Calculated properties

According to GGA-PBEsol, delta-NiIn in Pm-3m has a density of states within about 0.4 eV of the Fermi level of 0.489 states/eV per atom and a highest zone-centre vibration of the computed cell of 204.5 cm⁻¹.

According to AM05, Ca3MnCuO5 in Imm2 has a density of states within about 0.4 eV of the Fermi level of 0.193 states/eV per atom, a spin polarisation near the Fermi level of -18.46 % and a largest spin moment on one atom of 3.050 μB.

At the optPBE-vdW level, Cr3WSb8 in No. 89 ((110)-plane biaxial strain: -3.6%, cell clamped out of plane) shows a density of states within about 0.4 eV of the Fermi level of 0.667 states/eV per atom, a spin polarisation near the Fermi level of 23.50 %, a largest spin moment on one atom of 2.699 μB, an energy relative to the unstrained cell of 38.03 meV/atom and a mean in-plane stress, positive in tension of -8.459 GPa.

According to r²SCAN, HfMoSn2S8 in C2/m (at 1 GPa) has a density of states within about 0.4 eV of the Fermi level of 0.433 states/eV per atom.

According to HSE, Ge3SbGaTe6 in R3m has a density of states within about 0.4 eV of the Fermi level of 0.261 states/eV per atom.

At the rVV10 level, ZrSnSe2Te2 in No. 12 shows a density of states within about 0.4 eV of the Fermi level of 0.264 states/eV per atom and a highest zone-centre vibration of the computed cell of 221.5 cm⁻¹.

At the r2SCAN+rVV10 level, ordered HfS0.4Se1.2Te0.4 in No. 156 shows a density of states within about 0.4 eV of the Fermi level of 0.180 states/eV per atom, a shear modulus (Hill average) of 23.31 GPa, a Young's modulus (Hill average) of 56.70 GPa, an elastic constant C11 of 116.0 GPa, an elastic constant C12 of 22.39 GPa and an elastic constant C13 of 8.96 GPa.

According to r²SCAN, BaSr3Hg4In4 in Pm has a density of states within about 0.4 eV of the Fermi level of 0.451 states/eV per atom.

At the BEEF-vdW level, VTaC2 in No. 99 shows a density of states within about 0.4 eV of the Fermi level of 0.496 states/eV per atom.

At the TPSS level, Cu4Ni2Sn3Sb3 in No. 155 shows a density of states within about 0.4 eV of the Fermi level of 0.405 states/eV per atom.

At the vdW-DF-cx level, HfMnGe in No. 189 shows a density of states within about 0.4 eV of the Fermi level of 0.674 states/eV per atom, a spin polarisation near the Fermi level of -6.80 % and a largest spin moment on one atom of 2.814 μB.

At the LDA level, PdPtIn2 in No. 71 shows a density of states within about 0.4 eV of the Fermi level of 0.353 states/eV per atom.